DFT results

Crystal  Symmetry  Case  Theory  Remark  Result
CaZn2GaSi  I4mm  -  hybrid DFT (HSE06)  -  mean density of states in a window of roughly ±0.2 eV centred on EF 0.173 states/eV per atom; G_VRH 52.52 GPa; VRH-averaged elastic modulus E 124.9 GPa; elastic constant C11 132.0 GPa; elastic constant C12 31.44 GPa; elastic constant C13 29.51 GPa
CdSnTe2  R-3m  -  hybrid DFT (HSE06)  -  mean density of states in a window of roughly ±0.2 eV centred on EF 0.097 states/eV per atom
MgCuZn2  P6_3/mmc  -  DFT (r2SCAN)  -  mean density of states in a window of roughly ±0.2 eV centred on EF 0.219 states/eV per atom
Y2PdCuAl4  Amm2  -  r²SCAN+SOC  -  mean density of states in a window of roughly ±0.2 eV centred on EF 0.265 states/eV per atom
NbF4  I4/mmm  -1% uniaxial strain along [100]  vdW-DF-cx  -  mean density of states in a window of roughly ±0.2 eV centred on EF 0.699 states/eV per atom; ΔE vs. the undeformed cell 1.251 meV per atom; applied uniaxial stress (σ > 0 for tension) -2.955 GPa
TiNiC  P-62m  -  r²SCAN+rVV10  doubtful: the average over energy may be far from the value at the Fermi level itself, and can even change the other way  mean density of states in a window of roughly ±0.2 eV centred on EF 0.356 states/eV per atom
HfAlC2  P4/mmm  +2.4% uniaxial strain along [001], other dimensions held  HISS  -  mean density of states in a window of roughly ±0.2 eV centred on EF 0.500 states/eV per atom; ⟨vF⟩ 4.862 10⁵ m/s; ΔE vs. the undeformed cell 7.687 meV per atom; applied uniaxial stress (σ > 0 for tension) 8.187 GPa
MgScPdNi  F-43m  -  r²SCAN+rVV10  -  mean density of states in a window of roughly ±0.2 eV centred on EF 0.621 states/eV per atom; ⟨vF⟩ 5.627 10⁵ m/s
BaIr  R-3m  at 4 GPa  r²SCAN+SOC  -  mean density of states in a window of roughly ±0.2 eV centred on EF 0.795 states/eV per atom; maximum atom-resolved spin moment 0.014 Bohr magnetons
Ti2Re  P-3m1  -  OFR2  -  mean density of states in a window of roughly ±0.2 eV centred on EF 0.968 states/eV per atom; ⟨vF⟩ 2.995 10⁵ m/s
YRuGa  P-62m  on the lattice of ScRuGa  hybrid DFT (HSE06)  -  mean density of states in a window of roughly ±0.2 eV centred on EF 0.437 states/eV per atom
SrPdMg  P-6m2  on the lattice of SrPdIn  vdW-DF3-opt1  -  mean density of states in a window of roughly ±0.2 eV centred on EF 0.437 states/eV per atom; ⟨vF⟩ 6.355 10⁵ m/s